{"compound": "amorphous phase of GeSe", "system": "reaction Ge-Se + H2O → Ge-OH + H-Se of one molecule with one Ge-Se bond, breaking one 2.52 Å bond, chosen for its low saddle-point energy, between an attacked Ge with 3 Se ligands and a leaving Se linking 2 Ge at an angle of 89°", "method": "r²SCAN on r²SCAN+rVV10 geometries", "remark": "the same calculation in r2SCAN+rVV10 missed its lab check on reaction energies; a learned potential made the glass; the attacked bond doesn't fully break", "energy of the product minus that of the free molecule plus the empty glass [eV]": 0.47}
{"compound": "Si3N4 (amorphous, surface F: 4.3 nm⁻², surface NH: 4.3 nm⁻²)", "system": "etch step (*N)2(*NH)SiF + HF(g) + HF(g) → (*N)(*NH)SiF2 + *NH + HF(g) (HF breaking the Si-N back bond (to *N), with a second HF as the proton's relay), 1.16 nm² slab cell, reaction at the Si with starting bonds of 1.59 Å to F and 1.69, 1.80 and 1.84 Å to N, of which the 1.80 Å one is cleaved", "method": "HSE06-D3(BJ)//r²SCAN+rVV10", "remark": "not checked against measurements; its edge-sharing tetrahedra may be unusually reactive; one patch of a glass that a learned potential made; one site of one small amorphous model; the surface is metastable, as it has a lower form", "energy of the adsorbed products relative to the separated reactants [eV]": -0.78}
{"compound": "slab of Si(110) whose top-layer atoms are each capped with one H", "system": "etch step (*Si)(*SiH)SiBr2 + Br2(g) → (*Si)SiBr3 + *SiHBr (Br2 breaking the Si-Si chain bond; once the site has reacted with 1 HBr), computational cell spanning 1.25 nm² in the surface plane", "method": "r²SCAN+rVV10", "remark": "not checked against measurements; a ligand bridges two atoms, which the equation doesn't show", "reaction energy from separated reactants to product [eV]": -0.19}
{"compound": "surface reaction CH3CHCH3_ads → CH3CCH3_ads + H_ads on NiSi(010) terminated by both Ni and Si atoms (axis convention b < a < c)", "method": "r²SCAN+rVV10//rev-vdW-DF2", "remark": "not checked against measurements", "energy change of the surface reaction, each species adsorbed on its own [eV]": -0.13}
{"compound": "reaction of Pt(acac)2* with H* to form Pt(acac)* and Hacac* on the Pt(111) surface", "system": "Hacac: acetylacetone (enol), acac: acetylacetonate", "method": "r²SCAN+rVV10//rev-vdW-DF2", "remark": "this method puts whole depositions too far uphill", "energy change of the surface reaction, each species adsorbed on its own [eV]": 0.35}
{"compound": "sp²-bonded amorphous phase of BN", "system": "reaction B-N + HBr → B-Br + H-N of one molecule with one B-N bond, scission of a representative 1.46 Å bond, with 3 N around the attacked boron and 3 B around the leaving nitrogen, whose other bonds lie 121° and 129° from it", "method": "rev-vdW-DF2 on r²SCAN+rVV10 geometries", "remark": "the same calculation in r2SCAN+rVV10 missed its lab check on reaction energies; the glass is a bond-switching model; the molecule splits at another bond first; the attacked bond doesn't fully break", "energy of the product minus that of the free molecule plus the empty glass [eV]": 0.28}
{"compound": "dissociation of adsorbed SiF3CH3 into adsorbed SiF2CH3 and F on the Si/Ti-terminated Ti5Si3(0001) surface", "method": "rev-vdW-DF2", "remark": "not checked against measurements; the program warned about an electronic state", "energy change of the surface reaction, each species adsorbed on its own [eV]": -1.51}
{"compound": "the reaction Hdmap* → dmap* + H* on Al/Cu-terminated θ-CuAl2(101)", "system": "Hdmap: 1-dimethylamino-2-propanol, dmap: 1-dimethylamino-2-propoxide", "method": "optB88-vdW//rev-vdW-DF2", "remark": "not checked against measurements", "energy change of the surface reaction, each species adsorbed on its own [eV]": -1.04}
{"compound": "otherwise bare Si0.5Ge0.5(001)-2×1 surface, biaxially strained by −2.0% to match the in-plane lattice of Si", "system": "reaction SiHCl* → SiH* + Cl* (decomposition of an adsorbed fragment; the group's Cl moves to a surface Si atom that is two bonds from its site) bridging the two atoms of one dimer (Si and Si), cell cross-section 2.36 nm² parallel to the surface", "method": "rev-vdW-DF2//r²SCAN+rVV10", "remark": "not checked against measurements; one random arrangement of the alloy", "Δ_rE [eV]": -0.05}
{"compound": "α-cristobalite SiO2(101) with 4.9 single silanols per nm²", "system": "etch step (*O)SiF(CH3)2 + HF(g) + NH3(g) → *OH + NH3(g) + SiF2(CH3)2(g) (HF breaking the last Si-O back bond, with NH3 as the proton's relay), 1.63 nm² cell", "method": "RPBE//r²SCAN+rVV10", "remark": "not checked against measurements", "energy of the separated products relative to the separated reactants [eV]": -0.36, "energy of the adsorbed products relative to the separated reactants [eV]": -0.66, "ΔE for desorbing both volatile reaction products [eV]": 0.30}
{"compound": "Si3H8* → SiH3SiHSiH3* + H* elementary reaction on Si-terminated MnP-type RhSi ((011) facet, axes b < a < c) with an Cl precoverage of 8.8 per nm²", "system": "1.58 nm² of surface per periodic cell", "method": "r²SCAN+rVV10//rev-vdW-DF2", "remark": "not checked against measurements; an adsorbed state may be short-lived", "energy change of the surface reaction, each species adsorbed on its own [eV]": -1.57}
{"compound": "surface reaction SiI3N(C(CH3)(NCH(CH3)2))(CH(CH3)2)(ads) → iPr-amd(ads) + SiI3(ads) on the Co/Si termination of CoSi2(110)", "system": "iPr-amd: N,N'-diisopropylacetamidinate", "method": "r²SCAN+rVV10//rev-vdW-DF2", "remark": "not checked against measurements; a lower, chelated state may have been missed", "energy change of the surface reaction, each species adsorbed on its own [eV]": -2.31}